Formula & Case & Theory & Remark & Result \\
\hline
HfO$_{2}$ (Pca2₁) doped with C at 3.12% of the cation sublattice & stress-free, one quasi-random Hf31CO64 cell & r2SCAN+rVV10 & - & average effective coordination number of C 3.0; average bond length of C 1.289 Å; average effective coordination number of Hf 6.7; average bond length of Hf 2.129 Å; average effective coordination number of O 3.3; average bond length of O 2.086 Å \\
C-substituted perovskite SrTiO$_{3}$ (1 C on Ti sites per 4 formula units) & stress-free, space group P1 & r2SCAN+rVV10 & not checked against measurements & effective CN of C atoms 3; maximum C displacement from the ideal position 1.15 Å; average Ti bond length 1.889 Å; d$_{min}$ of Ti bonds 1.706 Å; effective CN of Ti atoms 4.6; maximum Ti displacement from the ideal position 0.25 Å \\
monoclinic (P21/c) ZrO2 with C on 6.25% of the cation sites & stress-free, one quasi-random Zr30C2O64 cell & r2SCAN+rVV10 & - & average effective coordination number of C 3.0; average bond length of C 1.284 Å; average effective coordination number of Zr 6.6; average bond length of Zr 2.138 Å; average effective coordination number of O 3.1; average bond length of O 2.055 Å \\